Simulation summary

[scalar-relativistic r2SCAN] Sc + Ti system (two neutral atoms in free space), energetically lowest electronic state obtained: HOMO energy at 0.2 Å = -3.69 eV, HOMO energy at 0.25 Å = -5.86 eV, HOMO energy at 0.3 Å = -5.60 eV, HOMO energy at 0.35 Å = -3.84 eV, HOMO energy at 0.4 Å = -3.07 eV, HOMO energy at 0.45 Å = -2.95 eV
[scalar-relativistic r2SCAN] an isolated pair of neutral K and Ge atoms, lowest electronic state found: HOMO energy at 1.1 Å = -2.94 eV, HOMO energy at 1.2 Å = -2.94 eV, HOMO energy at 1.3 Å = -2.94 eV, HOMO energy at 1.4 Å = -2.93 eV, HOMO energy at 1.5 Å = -2.91 eV, HOMO energy at 1.6 Å = -2.88 eV
[scalar-relativistic r2SCAN] P + Ga system (two neutral atoms in free space), energetically lowest electronic state obtained: HOMO energy at 1.8 Å = -5.70 eV, HOMO energy at 2 Å = -5.50 eV
[scalar-relativistic r2SCAN] In + Sn system (two neutral atoms in free space), energetically lowest electronic state obtained: HOMO energy at 2.4 Å = -4.60 eV
[scalar-relativistic r2SCAN] an isolated pair of neutral Y and Pt atoms, lowest electronic state found: HOMO energy at 1.4 Å = -3.05 eV, HOMO energy at 1.5 Å = -3.11 eV, HOMO energy at 1.6 Å = -3.17 eV, HOMO energy at 1.8 Å = -3.31 eV, HOMO energy at 2 Å = -3.50 eV
[scalar-relativistic r2SCAN] Be + Na system (two neutral atoms in free space), energetically lowest electronic state obtained: HOMO energy at 2 Å = -3.03 eV, HOMO energy at 2.2 Å = -3.05 eV, HOMO energy at 2.4 Å = -3.08 eV, HOMO energy at 2.6 Å = -3.11 eV
[scalar-relativistic r2SCAN] an isolated pair of neutral Be and Bi atoms, lowest electronic state found: HOMO energy at 0.15 Å = -2.28 eV, HOMO energy at 0.2 Å = -2.30 eV, HOMO energy at 0.25 Å = -2.34 eV, HOMO energy at 0.3 Å = -2.47 eV, HOMO energy at 0.35 Å = -2.74 eV, HOMO energy at 0.4 Å = -2.89 eV
[scalar-relativistic r2SCAN] He + Tc system (two neutral atoms in free space), energetically lowest electronic state obtained: HOMO energy at 1.3 Å = -3.64 eV, HOMO energy at 1.4 Å = -3.48 eV, HOMO energy at 1.5 Å = -3.35 eV, HOMO energy at 1.6 Å = -3.69 eV, HOMO energy at 1.8 Å = -3.35 eV, HOMO energy at 2 Å = -3.53 eV
[scalar-relativistic r2SCAN] Rb + Sr system (two neutral atoms in free space), energetically lowest electronic state obtained: HOMO energy at 2.2 Å = -1.76 eV, HOMO energy at 2.4 Å = -2.04 eV, HOMO energy at 2.6 Å = -2.16 eV, HOMO energy at 2.8 Å = -2.16 eV, HOMO energy at 3 Å = -2.10 eV, HOMO energy at 3.25 Å = -1.99 eV
[scalar-relativistic r2SCAN] Al + Sn system (two neutral atoms in free space), energetically lowest electronic state obtained: HOMO energy at 1.2 Å = -5.91 eV, HOMO energy at 1.3 Å = -5.74 eV, HOMO energy at 1.4 Å = -5.57 eV, HOMO energy at 1.5 Å = -5.40 eV, HOMO energy at 1.6 Å = -5.22 eV, HOMO energy at 1.8 Å = -4.88 eV
[scalar-relativistic r2SCAN] Ar + In system (two neutral atoms in free space), energetically lowest electronic state obtained: HOMO energy at 0.25 Å = -3.17 eV, HOMO energy at 0.3 Å = -2.97 eV, HOMO energy at 0.35 Å = -4.80 eV, HOMO energy at 0.4 Å = -2.24 eV, HOMO energy at 0.45 Å = -2.13 eV, HOMO energy at 0.5 Å = -2.29 eV
[scalar-relativistic r2SCAN] F + Ta system (two neutral atoms in free space), energetically lowest electronic state obtained: HOMO energy at 0.2 Å = -3.82 eV, HOMO energy at 0.25 Å = -3.75 eV, HOMO energy at 0.3 Å = -4.02 eV, HOMO energy at 0.35 Å = -4.95 eV, HOMO energy at 0.4 Å = -5.40 eV, HOMO energy at 0.45 Å = -5.50 eV
[scalar-relativistic r2SCAN] F + Cd system (two neutral atoms in free space), energetically lowest electronic state obtained: HOMO energy at 1.1 Å = -2.42 eV, HOMO energy at 1.2 Å = -3.36 eV, HOMO energy at 1.3 Å = -4.10 eV, HOMO energy at 1.4 Å = -4.61 eV, HOMO energy at 1.5 Å = -4.99 eV, HOMO energy at 1.6 Å = -5.28 eV
[scalar-relativistic r2SCAN] Rh + W system (two neutral atoms in free space), energetically lowest electronic state obtained: HOMO energy at 1.5 Å = -3.89 eV, HOMO energy at 1.6 Å = -3.91 eV, HOMO energy at 1.8 Å = -3.95 eV, HOMO energy at 2 Å = -3.94 eV
[scalar-relativistic r2SCAN] H + Mg system (two neutral atoms in free space), energetically lowest electronic state obtained: HOMO energy at 1.2 Å = -3.86 eV, HOMO energy at 1.3 Å = -3.94 eV, HOMO energy at 1.4 Å = -4.02 eV
[scalar-relativistic r2SCAN] N + P system (two neutral atoms in free space), energetically lowest electronic state obtained: HOMO energy at 0.1 Å = -2.71 eV, HOMO energy at 0.125 Å = -1.10 eV, HOMO energy at 0.15 Å = -1.37 eV, HOMO energy at 0.2 Å = -3.04 eV, HOMO energy at 0.25 Å = -4.42 eV, HOMO energy at 0.3 Å = -4.74 eV